Crystal & Space group & System & Method & Remark & Average nearest-neighbor outward relaxation at the defect site [angstrom] & Maximum atomic displacement in the host lattice [angstrom] \\
\hline
Ti2IrCo & P4/mmm & neutral Co vacancy, 32-atom cell & DFT-PBE & - & -0.057 & 0.116 \\
rutile germanium(IV) oxide & - & neutral $\mathrm{V_{Ge}}$, 24-atom cell & DFT-PBEsol & - & 0.075 & 0.097 \\
rhombohedral ZnMgGe$_2$O$_6$ & R3, #146 & neutral $\mathrm{V_{Zn}}$, 40-atom cell & DFT-PBEsol & - & 0.080 & 0.126 \\
rhombohedral GaScMgO$_4$ & R3m, #160 & neutral $\mathrm{V_{Sc}}$, 28-atom cell & DFT-PBEsol & - & 0.255 & 0.400 \\
BiTe & P-3m1 & neutral Bi vacancy (site 1 of 3), 36-atom cell & PBE+D3(BJ) & - & -0.015 & 0.212 \\
monoclinic Ti$_2$MnCdO$_6$ & Pc, #7 & neutral $\mathrm{Ti_{Cd}}$, 40-atom cell & DFT-PBEsol & not the ground state & -0.200 & 0.374 \\
rhombohedral GaZnPtBa & R3m, #160 & neutral $\mathrm{V_{Ga}}$, 32-atom cell & DFT-PBEsol & - & -0.072 & 0.239 \\
CdHgSnS4 & I-4 & neutral Cd-on-Hg antisite, 35-atom cell & DFT-PBEsol & - & -0.030 & 0.032 \\